tetragonal InTiTaO6 (#102) (temperature: 300, bands: hse06, carriers: holes, doping: 19) was studied in perturbation theory (r²SCAN), where its electronic contribution to the dielectric constant as entered in AMSET equals 5.4.

defect chalcopyrite HgIn2Te4 (#82) was studied in perturbation theory (r²SCAN), where its electronic contribution to the dielectric constant as entered in AMSET equals 9.7.

rhombohedral TlScSe2 (#166) (temperature: 600, bands: hse06, carriers: electrons, doping: 19) was studied in perturbation theory (r²SCAN), where its electronic contribution to the dielectric constant as entered in AMSET equals 9.0.

triclinic potassium plumbite (#2) was studied in perturbation theory (r²SCAN), where its electronic contribution to the dielectric constant as entered in AMSET equals 3.5.